First-principles data

When a surface Zn atom (bonded to 4 O; 1.3 Å below the adsorbate-free surface's top heavy atom; one of 2 alike) beside intact adsorbed AlCl3 on hydroxylated (0001) slab of wurtzite ZnO (bridging OH: 5.6 nm⁻²) (surface concentration Γ = 0.92 nm⁻²) is calculated with r2SCAN ΔSCF on r2SCAN+rVV10 geometries (remark: its lab check passed, but had no case like this; the slab has an unscreened polarization field; partly dissociated, with a bond stretched by over 18%; at best metastable, as a reacted form is lower; a bond of the surface opens), the Zn 2p3/2 XPS shift due to final-state effects, measured from the substrate's own peak is 0.23 eV.